* clean Pt(111), reaction NH3 → NH2* + H* (dissociative adsorption), 1.07 nm² cell: r2SCAN+rVV10 (remark: its electronic state is in doubt) zero-point vibrational contribution to the activation energy out of the adsorbed precursor state -0.22 eV, ZPE correction to the transition state energy, referenced to the separated reactants -0.09 eV, ZPE correction to the adsorption energy of the unreacted adsorbed state 0.13 eV, difference in zero-point energy between the product and the separated reactants (product minus reactants) -0.07 eV